| crystal | system | theory | remark | result |
|---|---|---|---|---|
| amorphous InGaZnO4 with a surface OH density of 6.9 nm⁻² | loss peak (mostly the O-H stretch of hydrogen-bonded OH bonded to Ga and In; the higher in wavenumber of 2 such) in the infrared difference spectrum (after less before, reacting groups only, field normal to the surface, 20 cm-1 line width) of the step O-SiH2(NEt2)* + H2O → O-SiH2(OH)* + HNEt2 (earlier: SiH2(NEt2)2 binds at O-H and loses NEt2 as HNEt2), in-plane cell area of 1.2 nm² | r2SCAN+rVV10 | such values missed their lab check in r2SCAN+rVV10; one small patch, and a learned potential made the glass; the product may have lower forms | harmonic vibrational frequency 3412 1/cm |
| bare Mo(110) surface | band of the umbrella of CH3 bonded to In and Mo (one mode per cell) at the reacting site after the step InMe3 → InMe2* + Me*, in-plane cell area of 1.1 nm² | r2SCAN+rVV10 | such values missed their lab check in r2SCAN+rVV10; the product may have lower forms | harmonic vibrational frequency 1169 1/cm; harmonic frequency with H replaced by D 882 1/cm |
| quartz-type germanium dioxide | Si_Ge–Si_Ge complex, charge 0, C1 symmetry, local vibrational mode: the 6th highest of 16 | r²SCAN | its lab check passed, but had no case like this; may lie within the host's longitudinal optical band | harmonic frequency 1015 1/cm; harmonic frequency with ³⁰Si replacing ²⁸Si at both Si sites of the defect 1009 1/cm |
| bare anatase TiO2(101) surface | band of the Mo-O stretch of O bonded to Mo (one mode per cell) at the reacting site after the step MoO2Cl* → MoO2* + Cl* (earlier: MoO2Cl2 dissociates at its bond to Cl), in-plane cell area of 1.2 nm² | GGA-PBEsol | such values missed their lab check in r2SCAN+rVV10; the product may have lower forms | harmonic vibrational frequency 1017 1/cm |